Simulation summary

1. polar dissociation of an isolated IrF2(NH2) molecule to IrF(NH2)⁺ and F⁻ by electron impact: B2GP-PLYP-D3(BJ)//ωB97X-D3(BJ) (remark: not checked against measurements; spin-contaminated) minimum energy thermochemically required for the reaction at 0 K 9.79 eV